DFT results

one Cr adatom on Cl/Si(100)-(2×1) with Cl–Si–Si–Cl dimers by PBEsol (remark: the same calculation in r2SCAN+rVV10 missed its lab check on barriers; the adatom is metastable, as it's lower once it enters or rearranges the surface) => hopping barrier along the easiest diffusion direction 0.126 eV
germanium adatom on rhodium (100) by PBEsol (remark: the same calculation in r2SCAN+rVV10 missed its lab check on barriers) => hopping barrier along the easiest diffusion direction 1.000 eV, Ea (exchange mechanism, adatom with surface atom) 1.402 eV
boron adatom on palladium (111) by RPBE (remark: the same calculation in r2SCAN+rVV10 missed its lab check on barriers; the slab's magnetism may be an artefact) => hopping barrier along the easiest diffusion direction 0.312 eV
Mg adatom on single-layer 1T-ZrS₂ by r2SCAN+rVV10 (remark: this method missed its lab check on barriers; may depend on the cell and k-mesh) => hopping barrier along the easiest diffusion direction 0.711 eV
a single Ti adatom on Ta(110) under 3% of biaxial compression by r2SCAN+rVV10 (remark: not checked against measurements; functionals disagree on its spin) => hopping barrier along the easiest diffusion direction 0.111 eV
isolated Ta_ad on Ru(0001) (biaxial tension, ε = 3%) by RPBE (remark: not checked against measurements) => hopping barrier along the easiest diffusion direction 0.473 eV
boron adatom on hafnium (0001) by r2SCAN+rVV10 (remark: this method missed its lab check on barriers; the slab's magnetism may be an artefact) => hopping barrier along the easiest diffusion direction 0.601 eV
single Ti adatom on monolayer MoSe₂ by rev-vdW-DF2 (remark: the same calculation in r2SCAN+rVV10 missed its lab check on barriers; a closer site of lower spin may have been missed) => hopping barrier along the easiest diffusion direction 0.510 eV
rhodium adatom on iron (100) by RPBE (remark: the same calculation in r2SCAN+rVV10 missed its lab check on barriers) => hopping barrier along the easiest diffusion direction 1.202 eV, Ea (exchange mechanism, adatom with surface atom) 1.074 eV
niobium adatom on copper (110) by r2SCAN+rVV10 (remark: this method missed its lab check on barriers; the adatom is metastable, as it's lower once it enters or rearranges the surface; functionals disagree on its spin) => hopping barrier along the easiest diffusion direction 0.166 eV, adatom migration barrier for hopping in the second most favourable direction 1.740 eV, Ea (exchange mechanism, adatom with surface atom) 0.163 eV
a single Ni adatom on bare GaAs(110) by rev-vdW-DF2 (remark: the same calculation in r2SCAN+rVV10 missed its lab check on barriers; the adatom is metastable, as it's lower once it enters or rearranges the surface; it may sink or react before it hops) => hopping barrier along the easiest diffusion direction 0.577 eV
isolated H adatom on the bare InP(110) surface by PBEsol (remark: the same calculation in r2SCAN+rVV10 missed its lab check on barriers) => hopping barrier along the easiest diffusion direction 1.202 eV, adatom migration barrier for hopping in the second most favourable direction 1.297 eV
isolated Na adatom on the bare InAs(110) surface by PBEsol (remark: the same calculation in r2SCAN+rVV10 missed its lab check on barriers) => hopping barrier along the easiest diffusion direction 0.150 eV, adatom migration barrier for hopping in the second most favourable direction 0.584 eV
single Re adatom on monolayer WS₂ by rev-vdW-DF2 (remark: the same calculation in r2SCAN+rVV10 missed its lab check on barriers; the adatom is metastable, as it's lower once it enters or rearranges the surface; assumes that the spin changes freely along the path) => hopping barrier along the easiest diffusion direction 1.018 eV
isolated Au adatom on the bare MgO(100) surface by PBEsol (remark: the same calculation in r2SCAN+rVV10 missed its lab check on barriers) => hopping barrier along the easiest diffusion direction 0.308 eV
single W adatom on a single pseudomorphic layer of Ru on Mo(110) by r2SCAN+rVV10 (remark: not checked against measurements; probably depends on the cell's size; the added element's arrangement is assumed) => hopping barrier along the easiest diffusion direction 0.695 eV, Ea (exchange mechanism, adatom with surface atom) 0.387 eV
S adatom on bare TiN(111), Ti-terminated by rev-vdW-DF2 (remark: the same calculation in r2SCAN+rVV10 missed its lab check on barriers; the program warned about an electronic state) => hopping barrier along the easiest diffusion direction 0.166 eV
a single Ag adatom on monolayer WSe2 under 3% of biaxial tension by HSE06//r2SCAN+rVV10 (remark: the same calculation in r2SCAN+rVV10 missed its lab check on barriers) => hopping barrier along the easiest diffusion direction 0.048 eV
a single B adatom on bare GaN(10-10) by PBEsol (remark: the same calculation in r2SCAN+rVV10 missed its lab check on barriers; the adatom is metastable, as it's lower once it enters or rearranges the surface; it may sink or react before it hops) => hopping barrier along the easiest diffusion direction 1.101 eV, adatom migration barrier for hopping in the second most favourable direction 3.336 eV
a single Cl adatom on W(211) by PBEsol (remark: the same calculation in r2SCAN+rVV10 missed its lab check on barriers) => hopping barrier along the easiest diffusion direction 0.497 eV, adatom migration barrier for hopping in the second most favourable direction 0.925 eV
a single Pd adatom on Pt(100) by r2SCAN+rVV10 (remark: this method missed its lab check on barriers) => hopping barrier along the easiest diffusion direction 0.853 eV, Ea (exchange mechanism, adatom with surface atom) 0.674 eV
cobalt adatom on aluminum (110) by PBEsol (remark: the same calculation in r2SCAN+rVV10 missed its lab check on barriers; the adatom is metastable, as it's lower once it enters or rearranges the surface) => hopping barrier along the easiest diffusion direction 0.746 eV, adatom migration barrier for hopping in the second most favourable direction 1.739 eV, Ea (exchange mechanism, adatom with surface atom) 0.408 eV
single Zr adatom on the clean (0001) surface of α-quartz SiO₂, reconstructed into siloxane bridges by rev-vdW-DF2 (remark: the same calculation in r2SCAN+rVV10 missed its lab check on barriers) => hopping barrier along the easiest diffusion direction 0.192 eV, adatom migration barrier for hopping in the second most favourable direction 0.217 eV
a single C adatom on Au(100) by RPBE (remark: the same calculation in r2SCAN+rVV10 missed its lab check on barriers) => hopping barrier along the easiest diffusion direction 0.450 eV